DFT results

Cu3Ru4O12 (Im-3); DFT (r2SCAN); elastic tensor component C11 451 GPa; elastic tensor component C12 136 GPa; elastic tensor component C44 84.7 GPa
BaV₆O₁₁ (Cmcm); r2SCAN+U; elastic tensor component C11 343 GPa; elastic tensor component C12 163 GPa; elastic tensor component C13 107 GPa; elastic tensor component C22 313 GPa; elastic tensor component C23 115 GPa; elastic tensor component C33 285 GPa
Ba3Zr2MoO9 (C2/m); r2SCAN+U; elastic tensor component C44 106 GPa; elastic tensor component C55 105 GPa; elastic tensor component C66 89.1 GPa; elastic tensor component C15 -13.5 GPa; elastic tensor component C25 13.8 GPa; elastic tensor component C35 9.2 GPa
Sc₁₁Nb₃O₂₄ (P1); DFT (r2SCAN); elastic tensor component C44 59.8 GPa; elastic tensor component C55 75.7 GPa; elastic tensor component C66 76.8 GPa; elastic tensor component C14 1.8 GPa; elastic tensor component C15 -12.5 GPa; elastic tensor component C16 8.0 GPa